| formula | space group | system | functional | electron band mass [mₑ] |
|---|---|---|---|---|
| Na6AsPO8 | No. 195 | pressurized to 2.5 GPa | PBEsol | 0.46 |
| Mg4SnSiO8 | F-43m | +3% biaxial strain in the (001) plane | LDA | 0.31 |